Relaxed structures from a DFT study of Zn on Al's site next to interstitial H in AlN (P63mc)

They can include metastable forms, forms that only their symmetry keeps from distorting, and reference structures, such as a clean host or a free molecule. Many lattices were held, and may come from another functional. Learned potentials proposed many of the starting structures, and made any amorphous part.

A supercell with the defect (79 Al, 1 H, 80 N and 1 Zn atoms, charge -1, net moment 1 μB), relaxed in HSE06:
161
Lattice="-12.4285 0 0 6.2142 -5.3817 9.9579 -1.5536 13.4542 0" pbc="T T T"
Al -12.428 1.786 0.001
Al -9.328 1.787 0.005
Al -3.104 1.794 0.006
Al -10.875 4.481 0.002
Al -1.553 4.484 0.002
Al -12.428 7.172 0
Al -9.326 7.182 0
Al -6.215 7.181 0
Al -3.106 7.184 0.004
Al -10.902 9.881 0.004
Al -7.773 9.869 0
Al -4.655 9.87 -0.001
Al -1.539 9.871 0.008
Al -12.426 12.542 0.01
Al -9.32 12.556 0.003
Al -6.212 12.553 0.006
Al -3.119 12.565 0.008
H -12.491 10.799 0.914
N -7.75 -0.901 1.902
N -4.675 -0.901 1.904
N -10.768 -0.825 1.881
N -1.653 -0.838 1.863
N -9.311 1.813 1.904
N -6.214 1.793 1.897
N -3.115 1.812 1.904
N -0.001 1.799 1.902
N -10.873 4.481 1.902
N -7.764 4.489 1.895
N -4.667 4.484 1.895
N -1.553 4.486 1.901
N -9.319 7.172 1.901
N -6.216 7.178 1.9
N -3.119 7.156 1.902
N 0.013 7.156 1.9
N -1.561 9.735 1.879
N -10.858 9.856 1.923
N -7.765 9.863 1.901
N -4.663 9.865 1.9
Al -10.868 0.908 2.494
Al -7.769 0.893 2.483
Al -4.658 0.895 2.483
Al -1.562 0.893 2.488
Al -9.316 3.593 2.486
Al -6.215 3.584 2.481
Al -3.111 3.594 2.486
Al -0.001 3.586 2.489
Al -10.871 6.272 2.489
Al -7.765 6.279 2.483
Al -4.666 6.273 2.485
Al -1.553 6.281 2.485
Al -9.312 8.964 2.494
Al -6.21 8.973 2.488
Al -3.112 8.958 2.492
Al -0.005 8.954 2.499
Al -10.867 11.672 2.5
Al -7.766 11.658 2.492
Al -4.658 11.67 2.487
Zn -1.565 11.666 2.527
N -9.316 -1.792 4.403
N -6.214 -1.795 4.394
N -3.109 -1.793 4.396
N -7.768 0.896 4.387
N -4.66 0.897 4.387
N -1.557 0.901 4.397
N 1.555 0.905 4.4
N -9.319 3.591 4.387
N -6.215 3.586 4.383
N -3.108 3.591 4.387
N -0.001 3.588 4.391
N -7.768 6.279 4.383
N -4.663 6.277 4.386
N -1.553 6.277 4.388
N 1.554 6.276 4.389
N -9.318 8.969 4.393
N -6.213 8.971 4.388
N -3.111 8.966 4.396
N 0.002 8.963 4.401
N 0 -1.794 4.551
Al -7.767 -0.897 4.982
Al -4.658 -0.898 4.978
Al -1.551 -0.897 4.996
Al 1.551 -0.897 4.995
Al -9.32 1.795 4.978
Al -6.215 1.79 4.97
Al -3.107 1.795 4.977
Al -0.002 1.791 4.981
Al -7.767 4.486 4.973
Al -4.662 4.484 4.971
Al -1.555 4.485 4.978
Al 1.554 4.482 4.976
Al -9.322 7.175 4.974
Al -6.214 7.178 4.973
Al -3.107 7.176 4.974
Al 0 7.174 4.98
Al -7.766 9.867 4.979
Al -4.657 9.87 4.98
Al -1.554 9.868 4.995
Al 1.55 9.868 4.979
N -6.213 -3.588 6.876
N -3.107 -3.589 6.882
N 0 -3.607 6.904
N 3.106 -3.587 6.881
N -7.764 -0.897 6.883
N -4.663 -0.898 6.881
N -1.57 -0.886 6.905
N 1.569 -0.886 6.904
N -6.214 1.788 6.867
N -3.111 1.799 6.881
N -0.001 1.796 6.884
N 3.111 1.797 6.878
N -7.767 4.486 6.867
N -4.662 4.483 6.865
N -1.556 4.484 6.88
N 1.553 4.482 6.874
N -9.326 7.177 6.867
N -6.215 7.176 6.867
N -3.104 7.173 6.87
N 0 7.171 6.878
Al 0 -1.794 7.443
Al -6.213 -1.796 7.471
Al -3.111 -1.795 7.475
Al 3.11 -1.793 7.474
Al -7.767 0.898 7.469
Al -4.662 0.897 7.467
Al -1.558 0.902 7.474
Al 1.557 0.903 7.474
Al -6.214 3.583 7.453
Al -3.114 3.592 7.472
Al 0 3.59 7.47
Al 3.11 3.591 7.468
Al -7.772 6.282 7.46
Al -4.659 6.279 7.454
Al -1.554 6.279 7.469
Al 1.554 6.277 7.465
Al -6.215 8.967 7.469
Al -3.109 8.964 7.474
Al 0.002 8.964 7.475
Al 3.107 8.97 7.465
N -6.209 3.561 9.334
N -7.793 6.293 9.34
N -4.638 6.286 9.335
N -4.663 -4.485 9.36
N -1.556 -4.486 9.375
N 1.557 -4.487 9.376
N 4.659 -4.474 9.356
N -6.214 -1.794 9.371
N -3.11 -1.797 9.374
N -0.001 -1.793 9.36
N 3.109 -1.793 9.373
N -4.659 0.892 9.367
N -1.556 0.904 9.374
N 1.553 0.904 9.373
N 4.659 0.895 9.37
N -3.117 3.594 9.373
N -0.002 3.591 9.369
N 3.106 3.59 9.358
N -1.552 6.28 9.367
N 1.545 6.275 9.355
Al -1.553 -0.897 9.948
Al 1.551 -0.896 9.949
Al 0 -3.587 9.951
